HSE12 gives a neutral Sr interstitial in Sr2PtNi3Ge4 (P-4m2) (30-atom cell) a density of states within about 0.4 eV of the Fermi energy of 0.290 states/eV per atom.
DFT-LDA predicts that Ti2TaB6 (P-31m) has a density of states within about 0.4 eV of the Fermi energy of 0.225 states/eV per atom.